Calculated properties

Calculations on the (110) surface plane of β-GaN (film thickness 9.5 Å) with PBEsol yield an electron affinity χ of 4.25 eV. Experimentally, GaN (wurtzite, P63mc) has an electron affinity of 4.1 eV (298 K).